amorphous 1:1:2 indium-gallium-zinc oxide, Ga atom (neighbours O at 1.89, 1.94, 1.94, 1.95 and 2.13 Å; nearest metal Zn at 2.80 Å; 1.7 Å from the defect) at an O vacancy (charge +2; the missing O was bonded to 2 Ga and 1 Zn; nearest metals Ga at 1.7 Å, Zn at 1.9 Å, Ga at 1.9 Å, Zn at 3.3 Å and In at 3.3 Å); r2SCAN (remark: such values missed their lab check; a learned potential made the glass; the structure isn't a minimum in HSE06; includes a lasting rearrangement of the glass); ⁷¹Ga QCC (C_Q) 24.8 MHz; quadrupolar asymmetry parameter ηQ 0.37
Na–Te pair (neutral atoms, isolated), lowest-lying electronic state obtained; scalar-relativistic r2SCAN; energy of the next electron configuration found above the lowest at 0.25 Å separation 0.22 eV; energy of the next electron configuration found above the lowest at 0.3 Å separation 0.06 eV; energy of the next electron configuration found above the lowest at 0.45 Å separation 0.31 eV; energy of the next electron configuration found above the lowest at 0.5 Å separation 0.12 eV; energy of the next electron configuration found above the lowest at 1.8 Å separation 0.71 eV; energy of the next electron configuration found above the lowest at 2 Å separation 0.18 eV
gas-phase dissociative ionization e⁻ + GeCl3(SMe) → GeCl2(SMe)⁺ + Cl + 2 e⁻; B2GP-PLYP-D3(BJ)//ωB97X-D3(BJ) (remark: not checked against measurements); 0 K thermochemical limit for the reaction 11.36 eV
first intermediate in the aqueous cleavage of the Si-Si bond of Si(SiH3)2(OH)-SiH3 (a cluster model of silicon) by water (helped by NH3), 3 further explicit waters, etchant at 1 mol/L, associative path; at this point: adduct; ωB97M-V/SMD//B3LYP-D4; Si-Si Wiberg bond order (bond to the leaving group) 0.91; IAO partial charge of the central Si 0.80 e; leaving-silicon IAO charge 0.28 e